DFT results

Q: What does RPBE give for a 2D form of SnSe (remark: without LO-TO splitting)?
A: The highest-frequency Γ mode without LO–TO splitting is 193 cm-1.

Task: estimate the PBE result for In2AuAlSb4 (space group P-4m2).
Answer: ΔE$_f$ -0.04 eV per atom

Q: What does r2SCAN give for Cr$_2$CN (space group R$\bar{3}$m) (spins ferromagnetic) (remark: doubtful)?
A: The volume is 9.0 Å³ per atom.

Task: estimate the r2SCAN result for Ba$_2$ZrFeO$_6$ (space group Fm$\bar{3}$m).
Answer: magnetization M 0.40 μ_B/atom